First-principles data

LAK with a full core hole on r2SCAN geometries run on InGaZnO4 in the amorphous phase, O atom (neighbours Zn at 2.06 Å (which has 4 O), In at 2.11 Å (5 O), In at 2.15 Å (5 O), In at 2.24 Å (6 O); 2.32 Å from the defect) at an O vacancy (charge +2; the missing O was bonded to 2 In, 1 Ga and 1 Zn; nearest metals In at 2.3 Å, In at 2.3 Å, Zn at 2.5 Å, Ga at 2.9 Å and Ga at 3.2 Å) (remark: such values missed their lab check; a learned potential made the glass) finished: O K-edge XANES onset shift (same atom, with defect minus without) = -0.22 eV, shift of the intensity-weighted mean energy of the O K-edge absorption vs. the same atom with the defect absent = -0.36 eV
rev-vdW-DF2 run on pseudomorphic Os on Pt(100) (remark: the same calculation in r2SCAN+rVV10 missed its lab check on wetting) finished: formation energy per atom of monolayer 1 relative to the unstrained bulk metal (negative = wetting) = 1.24 eV, energy cost per atom of growing monolayer 2 from strain-free bulk metal = -0.26 eV, energy cost per atom of growing monolayer 3 from strain-free bulk metal = 0.45 eV, Δγ = (EML/sub − E_sub − N E_bulk)/A = 2.53 J/m2, cohesive energy per atom of the first monolayer on the substrate, including film–substrate bonding, vs. free atoms (positive = bound) = 7.48 eV, energy per atom to bury the first monolayer beneath the top substrate layer = -1.11 eV
r²SCAN run on wurtzite GaN with Sc on 33.3% of the cation sites, (0001) film at +2% biaxial strain, one quasi-random Ga32Sc16N48 cell (remark: not checked against measurements) finished: lattice parameter a = 3.371 Å, cell length c = 5.095 Å
ωB97M-V//PBE0-D3(BJ) run on gas-phase reaction HfCl3(dmp) → HfCl3 + dmp, dmp: 3-dimethylaminopropyl (remark: not checked against measurements) finished: bond dissociation enthalpy (BDE) at 298 K = 400.1 kJ mol⁻¹, reaction Gibbs free energy at 298 K and 1 bar = 335 kJ mol⁻¹, reaction Gibbs free energy at 500 K and 1 bar = 291 kJ mol⁻¹, reaction Gibbs free energy at 700 K and 1 bar = 248 kJ mol⁻¹
r2SCAN-D4//ωB97X-D3(BJ) run on polar dissociation of an isolated TiF(NH2) molecule to TiF⁺ and NH2⁻ by electron impact (remark: not checked against measurements) finished: thermochemical threshold at 0 K = 10.55 eV
PBEsol on r2SCAN+rVV10 geometries run on a free-standing (101) film of 8 cation layers cut from monoclinic (P21/c) HfO2, with 2 H2O taken up on each face per 41 Å² cell (remark: the same calculation in r2SCAN+rVV10 missed its lab check) finished: surface energy γ (mean of both faces, relative to the crystal and free H2O at 0 K) = 0.3 J/m2, E_ads per H2O on the clean slab (negative if exothermic) = -1.859 eV
RPBE//r2SCAN+rVV10 run on Ge(110) surface with its remaining dangling bonds terminated by H, reaction SbH3(g) → SbH2* + H* (dissociative adsorption) at two bonded surface atoms (bare Ge and bare Ge), lateral cell area of 1.36 nm² (remark: not checked against measurements) finished: E_ads before reaction (negative = bound) = 0.00 eV, overall reaction energy, from the separated reactants to the product = -1.17 eV
ωB97X-D3(BJ) run on gaseous PBr⁺, doublet, cation of: phosphorus monobromide finished: phosphorus–bromine distance = 2.042 Å
transition-state theory on ωB97M-V//r2SCAN+rVV10 run on amorphous SiO2 surface with an OH density of 4.1 nm⁻², reaction O-H* + Hf(NO3)4 → O-Hf(NO3)3* + HNO3, A = 1.45 nm², P = 10 Pa (remark: r2SCAN+rVV10 missed its lab check on sticking probabilities; one patch of a glass that a learned potential made; the slab has a lower form) finished: Arrhenius activation energy for reaction from the adsorbed state (250 °C) = 1.07 eV, log10 of the first-order rate constant for reaction of the adsorbed species, in s⁻¹, at 250 °C = 4.2, log10 of the back-reaction rate constant in s⁻¹ at 250 °C = 8.6, decadic logarithm of the reaction probability per incident molecule at 250 °C = -2.0
r2SCAN+rVV10 run on antipolar orthorhombic (Pbca) ZrO2 with Mo on 12.5% of the cation sites and compensating vacancies on 6.25% of the cation sites, stress-free, one quasi-random Zr26Mo4O64 cell (remark: not checked against measurements) finished: min(apc, bpc, cpc) = 4.980 Å, intermediate pseudocubic lattice parameter = 5.072 Å, longest cell edge in the pseudocubic setting = 5.240 Å
r²SCAN run on In-Ga-Zn oxide (amorphous, 5:1:6 metal atomic ratio), O atom (bonded to 3 In and 1 Zn; 2.86 Å from the defect) at an O vacancy holding one H (charge -1; as H on metal; the missing O was bonded to 1 In and 3 Zn; nearest metals Zn at 1.6 Å, Zn at 1.8 Å, In at 2.0 Å, Zn at 2.2 Å and Zn at 3.1 Å) (remark: not checked against measurements; a learned potential made the glass; it may ionize in a larger cell; metals trap two of the electrons, and in HSE06 such forms are almost never as stable as charge +1; without the cell's charged background, about 0.2 eV higher per unit of positive charge; with the core hole its sign may differ) finished: initial-state oxygen 1s core-electron binding energy minus its mean value in the film without defects = 0.08 eV, initial-state chemical shift of the O 1s XPS binding energy from the same atom's defect-free value = 0.09 eV
r2SCAN+rVV10 run on bare Ru(0001), reaction Ru(C6H6)(chd) → C12H13Ru* + H* (by C-H scission; Ru(C6H6)(chd) = (benzene)(1,3-cyclohexadiene)ruthenium) at a full inhibitor layer of butanethiol (bound by BuSH → C4H9S* + ½ H2; 5.7 per nm²), 1.57 nm² cell (remark: not checked against measurements; a surface atom is drawn up, over an unknown barrier; from a constrained structure, not a true saddle) finished: ΔETS (vs. separated reactants) = 6.87 eV, Ea from the adsorbed state = 7.43 eV, ΔETS = ETS(with inhibitor) − ETS(without inhibitor), best site on each surface = 9.99 eV
GGA-PBEsol run on a 6-atom Au cluster on bare θ-TaN(0001), ending in Ta, lowest heaped or upright form finished: smallest Au-Au separation within the cluster = 2.71 Å, shortest distance to a surface Ta atom = 2.69 Å, cluster net charge from Bader analysis = -3.08 e, sum of the Hirshfeld spin moments of the cluster atoms = 0.0 Bohr magnetons, adhesion energy of the cluster to the support, without cluster relaxation energy (positive = attractive) = 15.97 eV
transition-state theory on RPBE with r2SCAN+rVV10's prefactor run on single adatom of Ru on Ta(110) with one quarter of its top-layer sites taken by Al (remark: not checked against measurements; the added element's arrangement is assumed; the prefactor is assumed, and may be tenfold off) finished: adatom-surface atom exchange rate per path at 25 °C = 2.5e-09 s⁻¹, adatom-surface atom exchange rate per path at 100 °C = 4.4e-05 s⁻¹, adatom-surface atom exchange rate per path at 250 °C = 3.0 s⁻¹, adatom-surface atom exchange rate per path at 400 °C = 1500 s⁻¹
RPBE//rev-vdW-DF2 run on dissociation step *SiH(CH3)3 → *SiH(CH3)2 + *CH3 on the (110) facet of W (remark: the path may rise further; it probably has a faster way to split; only an estimate, as no saddle converged; a reactant or product has no intact minimum) finished: apparent activation barrier, referenced to the gas-phase reactant = -0.12 eV
LAK + Boltzmann transport with a constant mean free path run on PtScSi (Pnma, #62), after r2SCAN structural relaxation, unit cell with b < a < c (remark: not checked against measurements) finished: three-axis average of the transverse orbital MR at a field-mean free path product of 100 T nm = 1.7 %, three-axis average of the transverse orbital MR at a field-mean free path product of 1000 T nm = 37 %, ordinary (orbital) longitudinal magnetoresistance averaged over three axes at a field–mean-free-path product of 100 T nm = 1.0 %, ordinary (orbital) longitudinal magnetoresistance averaged over three axes at a field–mean-free-path product of 1000 T nm = 19 %